{"formula": "a-InGaZnO4 obtained at a quenching rate of 3 K ps⁻¹", "case": "O atom (bonded to 2 Ga and 1 Zn at 1.83 to 2.04 Å), quenched sample no. 4, free of defects", "xc": "LAK on r²SCAN geometries", "remark": "such values missed their lab check; a learned potential made the glass", "¹⁷O quadrupole coupling constant (C_Q) [MHz]": 4.25}